First-principles data

formula  symmetry  case  theory  result
SnGe  P3m1  -  LDA  density of states within about 0.4 eV of the Fermi energy 0.158 states/eV per atom
TiMo2Ni9  R3m  -1% uniaxial strain along [0001]  PBEsol  density of states within about 0.4 eV of the Fermi energy 0.902 states/eV per atom; strain energy 1.281 meV/atom; tension-positive uniaxial stress -3.421 GPa
VNaPO$_{5}$  C2/c  spin-unpolarized  r²SCAN+rVV10  density of states within about 0.4 eV of the Fermi energy 0.480 states/eV per atom
Ta3Nb3V2N8  P3m1  -2% uniaxial strain along [11-20]  r2SCAN  density of states within about 0.4 eV of the Fermi energy 0.097 states/eV per atom; strain energy 7.664 meV/atom; tension-positive uniaxial stress -11.99 GPa